DFT results

crystal & space group & system & theory & remark & highest phonon wavenumber at q = 0 (without LO–TO splitting) [cm⁻¹] \\
\hline
Y2ZrAs3 & I4/mmm, tetragonal & - & HSE06 & without LO-TO splitting & 229 \\
AuAg3 & I4/mmm & -1% biaxial strain in the (001) plane & HSE06 & without LO-TO splitting & 153 \\